Crystal; Space group; Case; Functional; Remark; Result
monoclinic ZrO2; P21/c, #14; nearest-neighbor C(O)–F(i) pair; r2SCAN; "C_O–F_i(+3) can rearrange into a lower defect; C_O–F_i(+2) can rearrange into a lower defect; C_O–F_i can rearrange into a lower defect"; ε(3+/2+) − E_v 2.18 eV
(10-11) CaMg2Ni9 surface; R-3m, #166; terminated by half a plane of Ca, with Ni beneath; r2SCAN; -; magnetic moment within the atomic spheres of the uppermost Ni atoms 0.63 Bohr magnetons
Na2TeI6; R-3, #148; -; r2SCAN+rVV10; -; "nearest-neighbour bond length d(Te–I) 2.97 angstrom; nearest-neighbour bond length d(Na–I) 3.17 angstrom"
(100) LiCaSi2 surface; Pnma, #62; Ca-terminated, with Si beneath; r2SCAN; -; work function Φ 3.56 eV
2H-CuScO2; -; H(i), optimal growth conditions for forming the defect; r2SCAN with HSE06 band edges; -; defect formation enthalpy with the Fermi energy at midgap 1.67 eV
Rb2AgNbS4; Fddd, #70; Rb(Ag); r2SCAN+rVV10 with HSE06 band edges; -; "ε(+/0) − E_v 0.39 eV; E_c − ε(+/0) 2.74 eV"
diamond cubic Si; Fd-3m; Al on Si's site next to Pt on Si's site; HSE06; -; "binding energy E_b (positive = bound) for p-type limit, E_F = E_v 1.23 eV; binding energy E_b (positive = bound) for E_F = E_v + E_g/2 0.75 eV; binding energy E_b (positive = bound) for n-type limit, E_F = E_c 0.37 eV; binding energy E_b (positive = bound) for neutral defects 1.32 eV"
(010) CoMnV4O12 surface; P1, #1; terminated by O (out of VO), with V (out of VO) and 2 O beneath, from the bulk band edges; HSE06; -; VBM depth below vacuum 8.24 eV
zincblende ZnTe; -; H(i); HSE06; shallow levels aren't counted; "q_max (most positive stable charge) 1 e; lowest stable charge state q_min -1 e"
CoNiSi4; P4/mmm, #123; single arsenic impurity atom; r2SCAN; "it replaces Si; with a chemical potential of -0.32 eV for the replaced atom"; solution energy referenced to the solute's elemental chemical potential 0.75 eV
Ta3N5; Cmcm; Ru on Ta's site, site 8f at 0 0.13 0.56; DD-RSH-CAM; -; FWHM at 300 K of the luminescence from electron capture by a centre of charge 0 0.44 eV
(110) CuBe2GaS4 surface; I-42m, #121; CuGaS2-terminated, with Be2S2 beneath and, on the other side, Be2S2-terminated, with CuGaS2 beneath; r2SCAN; -; "surface energy averaged over both terminations 0.61 J m⁻²; E_SS − E_V (filled surface states) 0.27 eV; onset of empty surface states below the bulk CB edge 0.24 eV; isotropic part of the mean tensile surface stress 0.2 N/m"